DFT results

amorphous In-Ga-Zn oxide (In:Ga:Zn = 1:4:1), nearest metal to an H on metal at an O vacancy holding one H (charge -1; with two electrons trapped on metals)
functional: HSE06 ΔSCF on r²SCAN geometries
remark: not checked against measurements; a learned potential made the glass; some sites may ionize in a larger cell; some sites include a lasting rearrangement of the glass; most sites are probably less stable than at charge +1
site-to-site variation (1σ) in the Ga 2p core-level shift across the 19 sites where the atom in question is Ga: 0.32 eV
site-to-site variation (1σ) in the Zn 2p core-level shift across the 6 sites where the atom in question is Zn: 0.41 eV